Simulation summary

[BEEF-vdW] Li2Ba2SbBi (space group P-6m2), Ni substituting for Li (next to 3 Bi), 1 in 8 (remark: doubtful: the moment doesn't fit the electron count, so bands are partly filled on this k-mesh): theoretical widest gap near the Fermi level = 0.305 eV, theoretical gap between filled and empty levels = 0.000 eV